| formula | space group | case | functional | result |
|---|---|---|---|---|
| ZrW2HfSi4 | Pmm2 | at 4 GPa | PBE | density of states within about 0.2 eV of the Fermi level 0.365 states/eV per atom |
| Co2Pd | P4/mmm | on the lattice of Co2Cu | TPSS | density of states within about 0.2 eV of the Fermi level 1.291 states/eV per atom; mean Fermi velocity 2.841 10⁵ m/s; spin polarisation near the Fermi level -78.55 %; largest spin moment on one atom 1.859 μB |
| AuNa₂ | I4/mcm, #140 | - | LDA | density of states within about 0.2 eV of the Fermi level 0.307 states/eV per atom |
| PdNiGe2 | Pmn21 | - | LDA | density of states within about 0.2 eV of the Fermi level 0.332 states/eV per atom |